{"compound": "CoMnSnTi", "space_group": "#216", "system": "neutral Mn_Co, 32-atom simulation cell", "method": "r²SCAN", "average nearest-neighbor outward relaxation at the defect site [Å]": 0.031, "maximum atomic displacement in the host lattice [Å]": 0.057}
{"compound": "C2N3Nb4V", "space_group": "#38", "system": "neutral Vac_V, 50-atom simulation cell", "method": "r²SCAN", "average nearest-neighbor outward relaxation at the defect site [Å]": 0.186, "maximum atomic displacement in the host lattice [Å]": 0.245}
{"compound": "C4MoWZr2", "space_group": "#10", "system": "neutral Zr_W, 32-atom simulation cell", "method": "r²SCAN", "average nearest-neighbor outward relaxation at the defect site [Å]": 0.062, "maximum atomic displacement in the host lattice [Å]": 0.066}
{"compound": "CuPd6Pt", "space_group": "#123", "system": "neutral Cu_Pt, 32-atom simulation cell", "method": "r²SCAN", "average nearest-neighbor outward relaxation at the defect site [Å]": -0.027, "maximum atomic displacement in the host lattice [Å]": 0.035}
{"compound": "YRhPtSi2", "space_group": "I-4m2", "system": "neutral Si-on-Rh antisite, 25-atom cell", "method": "r²SCAN", "average nearest-neighbor outward relaxation at the defect site [Å]": 0.073, "maximum atomic displacement in the host lattice [Å]": 0.073}
{"compound": "Pb3Sn3SSe5", "space_group": "P3m1", "system": "neutral Pb vacancy (site 2 of 3), 36-atom cell", "method": "r²SCAN", "average nearest-neighbor outward relaxation at the defect site [Å]": 0.092}
{"compound": "Zn6STe5", "space_group": "Pm", "system": "neutral S-on-Te antisite (site 1 of 5), 24-atom cell", "method": "r²SCAN", "average nearest-neighbor outward relaxation at the defect site [Å]": -0.201, "maximum atomic displacement in the host lattice [Å]": 0.259}
{"compound": "AlAs4Ga5P2", "space_group": "#156", "system": "neutral V_P (site 1 of 2), 36-atom simulation cell", "method": "r²SCAN", "average nearest-neighbor outward relaxation at the defect site [Å]": -0.176, "maximum atomic displacement in the host lattice [Å]": 0.517}
{"compound": "BaLa2Zn3", "space_group": "P4/mmm", "system": "neutral Zn-on-La antisite, 24-atom cell", "method": "r²SCAN", "average nearest-neighbor outward relaxation at the defect site [Å]": -0.293, "maximum atomic displacement in the host lattice [Å]": 0.755}
{"compound": "C3Mo2Ti2", "space_group": "#166", "system": "neutral V_Ti, 28-atom simulation cell", "method": "r²SCAN", "average nearest-neighbor outward relaxation at the defect site [Å]": 0.066, "maximum atomic displacement in the host lattice [Å]": 0.096}
{"compound": "Zr5Ge3N", "space_group": "P63/mcm", "system": "neutral Zr-on-Ge antisite, 36-atom cell", "method": "r²SCAN", "average nearest-neighbor outward relaxation at the defect site [Å]": 0.008, "maximum atomic displacement in the host lattice [Å]": 0.162}
{"compound": "Fe3C", "space_group": "P6322", "system": "neutral C vacancy, 24-atom cell", "method": "r²SCAN", "average nearest-neighbor outward relaxation at the defect site [Å]": -0.075, "maximum atomic displacement in the host lattice [Å]": 0.079}